First-principles data

Formula, Symmetry, System, Method, Remark, Result
interstitial O in a stack of amorphous HfO2 between Ru(0001) electrodes, -, "3.0 Å from the electrode's outer plane at interface 1, 10.5×10¹³ per cm²", HSE, one site in one model; includes another atom's leaving its site; run without spin; only its sign was checked against measurements, "change in electron barrier height, ΔΦB,n (positive = higher EWF) -0.01 eV"
monoclinic hafnium oxide, -, "Nb–Zr complex (Nb_{Hf}–Zr_{Hf}), charge -1, spin 1, about C1 symmetry, nucleus: O with 3 Hf at 2.12 to 2.23 Å and 1 Nb at 2.22 Å, 2.22 Å from the atom with the most spin", DD-PBE0 on HSE06 geometries, -, ¹⁷O hyperfine coupling (Axx + Ayy + Azz)/3 0.43 MHz; uniaxial hyperfine constant b of the oxygen-17 nucleus (A∥ = a + 2b) -2.17 MHz; ¹⁷O quadrupolar coupling constant CQ -0.81 MHz; net spin within the atom's Voronoi cell 0.059 electrons
OCH3-terminated α-cristobalite SiO2(101) (4.9 OCH3/nm²), -, "Cl atom (bonded to C of the surface) of reacted BCl3 (split into BCl2 (on O) and CH3Cl (with CH3 from the slab, with no bond to the surface)), coverage = 0.61/nm2", r2SCAN ΔSCF on r2SCAN+rVV10 geometries, not checked against measurements; other products may be lower, Cl 2p3/2 binding energy shift relative to Cl bonded to B in gas-phase BCl3 -2.19 eV; ΔBE_initial(Cl 2p3/2) vs. Cl bonded to B in BCl3(g) -1.42 eV; final-state component ΔE_final of the Cl 2p3/2 shift from Cl bonded to B in BCl3 gas -0.77 eV
zinc telluride (ZnTe), F-43m, "sodium on the zinc site at the undissociated screw dislocation, b = 1/2⟨110⟩, line direction ⟨110⟩, lowest-energy core structure found, one defect per 17.3 Å of line", dielectric-dependent r2SCAN hybrid on r2SCAN geometries, the same calculation in r2SCAN missed its lab check in Si, binding energy to the dislocation in charge state -1 (positive = attractive) 0.83 eV
"hydroxylated anatase TiO2(001), with 4.7 terminal OH per nm²", -, "reaction OH* + tBuOH → OtBu* + H2O (surface group's replacement), 1.28 nm² cell", RPBE//r2SCAN+rVV10, not checked against measurements, "Ea from the adsorbed state 1.04 eV; transition-state energy relative to the separated reactants 0.76 eV; Eb,rev referenced to the adsorbed products 0.17 eV; Ea,overall incl. desorption (largest energy increase from any state to a later one) 1.04 eV"
solid C12H36AsClN2Si4 (SMILES C[Si](C)(C)N([As](Cl)N([Si](C)(C)C)[Si](C)(C)C)[Si](C)(C)C), -, "molecular crystal, space group 61 (Pbca), unit cell of 8 formula units", PBE0-D4//rev-vdW-DF2, the same calculation in rev-vdW-DF2 missed its lab check on differences between like compounds, electronic sublimation energy (no vibrational corrections) 105.2 kJ/mol; estimated sublimation enthalpy ΔH_sub at 298 K (static ΔE_sub − 2RT) 100.3 kJ/mol; ΔE_disp (D4 part of the static sublimation energy) 126.8 kJ/mol
first transition state (TS1) along the pathway by which HF breaks the W–O bond of WO2(OH)-OWO2OH (a cluster representing WO3) in water, -, "2 further explicit waters, etchant at 1 mol/L, a path on which the metal first binds the new group; at this point: W-F forms and H transfer", ωB97M-V/SMD//B3LYP-D4, -, Wiberg bond index of the W–O bond to the leaving group 0.84; intrinsic atomic orbital (IAO) charge on the W center 2.11 e; IAO atomic charge on the departing O atom -0.82 e; W-F WBO (bond being formed) 0.16
"Si• dangling bond, back-bonded to O, O and Ge, near the SiO2/Ge(001) interface", -, "1.1 Å into the amorphous SiO2 from interface 2, total charge +1, reaction: Si-H → bare Si + H in a nearby bond", r²SCAN, one path at one site in one model; the same calculation in HSE06 missed its lab check, final-state total energy relative to the neutral passivated site plus a hole at the Ge valence-band top 2.30 eV
H2O2 adsorbed on bare rutile SnO2(110), -, "coverage 0.78 per nm², intact", r2SCAN+rVV10, "at best metastable, as a reacted form is lower in r2SCAN+rVV10", "length of the shortest adsorbate-to-surface O-Sn bond 2.22 Å; shortest hydrogen-to-acceptor distance, O-H···O, with the H from the adsorbate 1.65 Å; largest adsorption-induced change in O-H bond length 0.052 Å; maximum adsorption-induced O–O bond length change 0.008 Å"
Si2N2O, Cmc21, "Cr migration by the interstitial mechanism, path: the lowest for long-range travel along one line, charge +1", r²SCAN, the supercell may bias an open shell's anisotropy; not checked against measurements, "lowest principal value of the elastic dipole difference, saddle point minus orientation-averaged ground state (positive = expansive) 2.7 eV; intermediate principal component of the activation elastic dipole, saddle point minus orientation-averaged ground state (positive if it expands the crystal) 2.9 eV; largest eigenvalue of ΔPij = Pij(saddle) − ⟨Pij(ground state)⟩ averaged over orientations (positive for lattice expansion) 8.7 eV"
near-interface Sn_In plus F in an a-HfO2/a-In2O3 stack, -, distance from interface 1 into the amorphous In2O3: 6.6 Å, r²SCAN, one site in one model; includes a wider rearrangement of the stack; not checked against measurements, "energy to release F to an interstitial site 5.8 Å into amorphous In2O3, Fermi level at the CBM of amorphous In2O3 -0.62 eV"
Si(111) surface with each topmost Si atom capped by a single CH3, -, "etch step (*Si)3Si(CH3) + HF(g) → (*Si)2SiF(CH3) + *SiH (HF breaking the Si-Si back bond), simulation box with 1.15 nm² in-plane area", RPBE//r2SCAN+rVV10, not checked against measurements, energy of reaction from isolated reactants to product at the most favorable site sampled 0.72 eV